Y3ScZn2 [Pmc21]
functional: DFT-r2SCAN
ΔEf: -0.27 eV atom⁻¹

TlAg(SO4)2 [C2/m, No. 12]
functional: DFT-r2SCAN
ΔEf: -1.17 eV atom⁻¹

BaBi2Nb2O9 (barium bismuth niobate) [Cmc21, No. 36]
functional: DFT-r2SCAN
ΔEf: -2.47 eV atom⁻¹

TlHgIF2 [P21/m, No. 11]
functional: r²SCAN+rVV10
ΔEf: -1.34 eV atom⁻¹

Ti3Nb3GeSi2 [P-62m, No. 189]
functional: DFT-r2SCAN
ΔEf: -0.68 eV atom⁻¹

Li2NiPdCd2In2 [P-4m2, No. 115]
functional: DFT-r2SCAN
ΔEf: -0.35 eV atom⁻¹

Pd3PtAu [P21/c, No. 14]
functional: DFT-r2SCAN
ΔEf: -0.04 eV atom⁻¹

ScRhZn4 [F-43m, No. 216]
functional: DFT-r2SCAN
ΔEf: -0.54 eV atom⁻¹

C20H24N4O8 [P-1, No. 2]
functional: r²SCAN+rVV10
ΔEf: -0.38 eV atom⁻¹

Eu(BH4)3 [Fm-3c, No. 226]
functional: DFT-r2SCAN
ΔEf: -0.23 eV atom⁻¹

Mg2ZrIn3 [Cmmm]
functional: DFT-r2SCAN
ΔEf: -0.29 eV atom⁻¹

LiNiOF2 [P21/c, No. 14]
functional: r²SCAN+U
ΔEf: -2.09 eV atom⁻¹

BeIBr [Ima2, No. 46]
functional: r²SCAN+rVV10
ΔEf: -0.88 eV atom⁻¹

ThFe2Al10 [Cmcm, No. 63]
functional: DFT-r2SCAN
ΔEf: -0.29 eV atom⁻¹

Cs3TmY2S6 [C2/m, No. 12]
functional: r²SCAN+rVV10
ΔEf: -2.18 eV atom⁻¹

NbCrNi [Amm2, No. 38]
functional: DFT-r2SCAN
ΔEf: -0.03 eV atom⁻¹

Ni3(PO4)2 (nickel(II) phosphate) [P21/c, No. 14]
functional: r²SCAN+U
ΔEf: -1.95 eV atom⁻¹

HfTaMo [Imma, No. 74]
functional: DFT-r2SCAN
ΔEf: -0.12 eV atom⁻¹

YbHgF4 [P4/mmm, No. 123]
functional: DFT-r2SCAN
ΔEf: -3.02 eV atom⁻¹

YNi2CuGa4 [R-3m, No. 166]
functional: DFT-r2SCAN
ΔEf: -0.42 eV atom⁻¹

Na2Zn2O3 [P43212, No. 96]
functional: DFT-r2SCAN
ΔEf: -1.58 eV atom⁻¹

C8H18Cl4Si2 [P-1, No. 2]
functional: r²SCAN+rVV10
ΔEf: -0.39 eV atom⁻¹

Ac2ScMoO6 [P21/c, No. 14]
functional: r²SCAN+U
ΔEf: -3.43 eV atom⁻¹

ScHf3Pt4 [Pm, No. 6]
functional: DFT-r2SCAN
ΔEf: -1.23 eV atom⁻¹

Ge2SiAs3 [C2/m]
functional: r²SCAN+rVV10
ΔEf: -0.07 eV atom⁻¹

IrPtGe4 [I41/amd, No. 141]
functional: DFT-r2SCAN
ΔEf: -0.28 eV atom⁻¹

Y4Ti2Nb2O15 [Imm2]
functional: DFT-r2SCAN
ΔEf: -3.49 eV atom⁻¹

Pd2ZnAl4 [P4/mmm]
functional: DFT-r2SCAN
ΔEf: -0.52 eV atom⁻¹

Gd3Sb5O12 [I-43m, No. 217]
functional: DFT-r2SCAN
ΔEf: -2.37 eV atom⁻¹

HfIrGe [P-62m, No. 189]
functional: DFT-r2SCAN
ΔEf: -0.89 eV atom⁻¹

Cs4SrGe3Se9 [R3]
functional: r²SCAN+rVV10
ΔEf: -1.12 eV atom⁻¹

C28H24Cd2N6O12 [P-1, No. 2]
functional: r²SCAN+rVV10
ΔEf: -0.31 eV atom⁻¹